Q: What does PBEsol give for tetragonal Ga$_{3}$Al$_{2}$P$_{2}$Sb$_{3}$ [I$\bar{4}$m2, tetragonal]?
A: The D$_{calc}$ is 4.559 g/cm³, the average nearest-neighbor distance is 2.501 Å, the lattice constant a is 4.146 Å, the c-axis length is 29.26 Å and the average distance from the P site to its 4 nearest neighbors is 2.433 Å.